SOGGA predicts that Ca2IrH5 (space group I4mm) has a hole mass (harmonic mean over directions) of 0.976 m_e, a shear modulus (Hill average) of 39.62 GPa, a Young's modulus (Hill average) of 96.06 GPa, an elastic constant C11 of 101.2 GPa and an elastic constant C12 of 36.39 GPa.